| compound | symmetry | system | method | remark | result |
|---|---|---|---|---|---|
| germanium (Ge) | - | substitutional In dopant neighboring a substitutional S dopant, at the measured lattice, charge 0, spin 1/2, about C3v symmetry, nucleus: Ge with 4 Ge at 2.45 to 2.46 Å, 2.45 Å from the atom with the most spin, mean of 6 alike | DD-PBE0 on HSE06 geometries | the cell is far too small for this state; sensitive to the k-mesh; the isotropic part lacks core polarization | isotropic component of the germanium-73 hyperfine tensor -7.68 MHz; anisotropic ⁷³Ge hyperfine coupling constant b (A∥ = a + 2b) -0.38 MHz |
| alpha-Al2O3 | R-3c | C on O's site next to Zn on Al's site, charge +1 | r2SCAN meta-GGA | such values missed their lab check, which had only other elements | initial-state Al 2p core-level binding energy shift relative to the pristine crystal for an atom 2.1 Å from the defect center 0.35 eV; initial-state Al 2p core-level binding energy shift relative to the pristine crystal for an atom 2.3 Å from the defect center -0.03 eV; initial-state Al 2p core-level binding energy shift relative to the pristine crystal for an atom 2.8 Å from the defect center 0.62 eV; initial-state Al 2p core-level binding energy shift relative to the pristine crystal for an atom 3.2 Å from the defect center 0.52 eV; initial-state Al 2p core-level binding energy shift relative to the pristine crystal for an atom 4.8 Å from the defect center 0.63 eV |
| clean Ir(111) | - | band of the skeletal bend at C bonded to Co, Ir and O (mixed with the symmetric Co-C stretch of CH bonded to two C and Co; skeletal bend at Ir bonded to C, Co and 9 Ir; the 3rd highest in wavenumber of 3 such; one mode per cell) at the reacting site after the step CoCp(CO)2 → Co(C5H5)(CO)* + CO*, 1.0 nm² cell | r2SCAN+rVV10 | the product may have lower forms | relative weight of the specified vibration in the band 28 % |
| amorphous In-Ga-Zn oxide (In:Ga:Zn = 1:4:1) | - | In atom (bonded to 6 O; to 5 O without the defect; 2.74 Å from the defect) at interstitial H (charge -1; as a hydroxyl; nearest metals Ga at 2.5 Å, Ga at 2.7 Å, In at 2.7 Å, In at 2.7 Å and Zn at 2.8 Å) | r2SCAN meta-GGA | not checked against measurements; a learned potential made the glass; metals trap two of the electrons, and in HSE06 such forms are almost never as stable as charge +1; includes a lasting rearrangement of the glass; without the cell's charged background, about 0.2 eV higher per unit of positive charge; with the core hole its sign may differ | initial-state In 1s core-level binding energy shift relative to the In average in the defect-free film 0.22 eV; change in the atom's initial-state In 1s binding energy on introducing the defect 0.01 eV |
| amorphous InGaZnO4 with 6.9 OH per nm² | - | N atom (in C6H17HfN2O; bonded to 2 C and Hf) of the adsorbed product of the step O-Hf(NEtMe)3* + H2O → O-Hf(NEtMe)2(OH)* + HNEtMe (earlier: Hf(NEtMe)4 binds at O-H and loses NEtMe as HNEtMe), coverage 0.86 per nm² | r2SCAN+rVV10 | one small patch, and a learned potential made the glass; the surface is metastable, as it has a lower form; the product may have lower forms | min. N-C bond distance 1.45 Å; maximum N–C bond length 1.46 Å; r(N-Hf) 2.04 Å; height relative to the topmost heavy atom of the surface before adsorption 2.2 Å |
| 6-layer WS2 stacked AbA BcB CaC BcB AbA BcB from bottom to top | - | sites lettered from the bottom, anions in capitals | rev-vdW-DF2 | not checked against measurements | fixed lattice constant (a = a_monolayer) 3.170 Å; electrostatic potential jump from the vacuum below to the vacuum above -61.0 mV; out-of-plane 2D polarization (positive upward) -0.540 pC/m |
| Cr interstitial in hydrogenated amorphous silicon nitride (a-SiN:H, 20 at.% H) | - | charge +3, mean over cells' lowest sites | r2SCAN meta-GGA | this method missed its lab check; the glass is a bond-switching model; the guest binds to a flaw of the glass in some cells | distance between Cr and the closest atom 1.84 Å |
| niobium subnitride (Nb2N) | #162 | Rh diffusion via vacancies, on Nb's site, paired with a vacancy of Nb | RPBE on r2SCAN geometries | not checked against measurements; activation energies built on it missed their lab check | Em in the (001) plane 2.85 eV; upper bound on the migration barrier for three-dimensional diffusion 3.06 eV; peak energy of the highest impurity–vacancy exchange step, measured from the most strongly bound impurity–vacancy pair 1.83 eV |